r2SCAN meta-GGA gives ScMgGa2 (#123) a field gradient Vzz (Sc) of -0.86 ×10²¹ V/m², a field gradient's asymmetry (Sc) of 0.00, a quadrupole coupling size (Sc) of 4.55 MHz, a highest NQR line (Sc) of 0.976 MHz, a field gradient Vzz (Mg) of 0.55 ×10²¹ V/m² and a field gradient's asymmetry (Mg) of 0.00. r2SCAN meta-GGA predicts that CuAg8Zn2 (#12) has an interband ε2 (0.5 eV) of 49, an interband ε2 (0.75 eV) of 20, an interband ε2 (1 eV) of 7.6, an interband ε2 (1.25 eV) of 3.9, an interband ε2 (1.5 eV) of 2.6 and an interband ε2 (2 eV) of 1.5. r2SCAN meta-GGA gives InAl2Ge2 (#164) a mean Bader charge (In) of 0.56 e, a mean Bader charge (Al) of 1.63 e and a mean Bader charge (Ge) of -1.92 e. r2SCAN meta-GGA gives Hf2Ni3CuAl2 (#156) a shear modulus of 86.8 GPa, a Young's modulus of 221 GPa, a Poisson ratio of 0.27, a density of 9.38 g/cm³, a hydrostatic bulk modulus of 163 GPa and a universal anisotropy index of 0.04. r2SCAN+rVV10 gives Ge4SiSe6 (Cc) a mean Bader basin volume (Ge) of 23.0 Å³, a mean Bader basin volume (Si) of 8.1 Å³ and a mean Bader basin volume (Se) of 33.2 Å³. r2SCAN+rVV10 predicts that C17H15CdNO6 (#15) has a mean Bader charge (N) of -1.34 e, a mean Bader charge (H) of 0.08 e, a mean Bader charge (Cd) of 1.35 e, a mean Bader charge (C) of 0.36 e and a mean Bader charge (O) of -1.21 e. r2SCAN meta-GGA gives Nb4AlC2S (#187) an electrons per atom (filled shells, Nb 4d) of 4.1, a band centre from the Fermi level (filled shells, Nb 4d) of -3.67 eV, an electrons per atom (filled shells, Al 3p) of 2.1, a band centre from the Fermi level (filled shells, Al 3p) of -2.95 eV, an electrons per atom (filled shells, C 2p) of 3.2 and a band centre from the Fermi level (filled shells, C 2p) of -4.91 eV. r2SCAN+U+rVV10 gives Na2Mn3Br8 (R-3m) a calculated least direct gap of 3.78 eV. r2SCAN meta-GGA predicts that LaRh2GeP (P4/nmm) has a colour CIELAB (L*) of 71, a colour CIELAB (a*) of 5, a colour CIELAB (b*) of 0.00 and a colour CIELAB (C*) of 5. r2SCAN meta-GGA predicts that CaAu2Sn2 (#129) has a unscreened plasma energy of free electrons of 5.35 eV, a least unscreened plasma energy over polarisations of 5.20 eV, a lowest plasmon of 12.09 eV, a plasmonic quality −ε1/ε2 at 633 nm of 0.12, a sunlight absorbed by an opaque piece of 37 % and a daylight through a 10 nm film of 31 %. r2SCAN+rVV10 predicts that C26H34Br4Ru2 (P-1) has an electron mass (at 2° from [110]) of 1.8 m_e, an electron mass (at 9° from [1−1−1]) of 12 m_e and an electron mass (at 13° from [101]) of 20 m_e. r2SCAN+rVV10 gives Ni2Al2Se5 (P-3m1) an electrons per atom (filled shells, Ni 3d) of 8.6, a band centre from the valence band top (filled shells, Ni 3d) of -2.45 eV, an electrons per atom (filled shells, Al 3p) of 1.7, an electrons per atom (filled shells, Se 4p) of 4.7 and a band centre from the valence band top (filled shells, Se 4p) of -3.86 eV.